Calculated properties

trigonal K2CsF3 (P-3m1); PET-MAD-S 1.6+D3(BJ) (machine-learned potential); C44 21.47 GPa; isotropic Poisson ratio (VRH) 0.304; polycrystalline longitudinal sound velocity 3.883 km/s; transverse acoustic velocity vT in polycrystalline form 2.061 km/s; elastic Debye temperature θD 248.6 K